Simulation summary

When rhombohedral C2Ge2Si3 in R3m is calculated with MACE-MPA-0 (machine-learned potential), the polycrystalline shear modulus in the Voigt-Reuss-Hill approximation is 48.45 GPa, the VRH-averaged elastic modulus E is 127.8 GPa, the elastic constant C11 is 166.2 GPa, the elastic constant C12 is 67.72 GPa, the elastic constant C13 is 89.63 GPa and the elastic constant C33 is 268.2 GPa.
We ran HSE06 on BeTe in Fm-3m and found that its density of states N(E) averaged over approximately E_F ± 0.2 eV is 0.212 states/eV per atom and its ⟨v_F⟩ is 7.293 10⁵ m/s.